When the aqueous deprotonation reaction [Pd(C$_{2}$H$_{4}$NO$_{2}$)(H$_{2}$O)$_{2}$]⁺ → [Pd(C$_{2}$H$_{4}$NO$_{2}$)(OH)(H$_{2}$O)] + H⁺ (ligand, in any protonation state: glycinate) is calculated with LC-ωPBE-D3(BJ)/SMD//B3LYP-D4 with no outer waters and a literature proton hydration energy (remark: the same calculation in ωB97M-V/SMD missed its lab check; the method's mean absolute error on like measurements is 4.1 log units; a structure keeps a stray imaginary mode), the −log₁₀ K$_{a}$ (T = 25 °C) is 6.3.

We ran ωB97M-V/SMD//B3LYP-D4 with no outer waters and a literature proton hydration energy on the dissociation of [Cr(C$_{2}$H$_{7}$O$_{7}$P$_{2}$)(H$_{2}$O)$_{5}$]²⁺ into [Cr(C$_{2}$H$_{6}$O$_{7}$P$_{2}$)(H$_{2}$O)$_{4}$]⁺, H$_{2}$O and H⁺ in water (ligand, in any protonation state: 1-hydroxyethane-1,1-diphosphonate) (remark: this method missed its lab check; the method's mean absolute error on like measurements is 4.1 log units) and found that its −log₁₀ K$_{a}$ (T = 25 °C) is -10.2 and its Δ$_{r}$G⦵(25 °C) is -58.1 kJ/mol.

We ran ωB97M-V/SMD//B3LYP-D4 with 12 explicit outer waters plus a DLPNO-CCSD(T) correction found without them on the aqueous deprotonation step [TaO(H$_{3}$SiO$_{4}$)(OH)$_{3}$(H$_{2}$O)]⁻ → [TaO(H$_{2}$SiO$_{4}$)(OH)$_{3}$(H$_{2}$O)]²⁻ + H⁺ (ligand, in any protonation state: silicate) (remark: the same calculation in ωB97M-V/SMD missed its lab check; the method's mean absolute error on like measurements is 1.9 log units) and found that its −log₁₀ K$_{a}$ (T = 25 °C) is 10.7.